We ran rev-vdW-DF2 on an adlayer of atomic Zr on Al-terminated D023-ZrAl3(110) (1.47 nm² cell) (remark: not checked against measurements) and found that its mean formation energy per adsorbate (0.7 per nm², against Zr(s)) is 0.55 eV, its mean formation energy per adsorbate (9.5 per nm², against Zr(s)) is 0.12 eV, its mean formation energy per adsorbate (10.9 per nm², against Zr(s)) is 0.11 eV, its mean formation energy per adsorbate (13.6 per nm², against Zr(s)) is 0.12 eV and its mean formation energy per adsorbate (16.3 per nm², against Zr(s)) is 0.19 eV. We ran r2SCAN+rVV10//rev-vdW-DF2 on Cl-covered Rh(100) surface (atomic Cl adlayer) (simulation cell of 1.16 nm² in the surface plane) (remark: lies above a mixture of thinner and denser layers in rev-vdW-DF2) and found that its mean formation energy per adsorbate (11.2 per nm², against Cl2(g)) is -1.78 eV.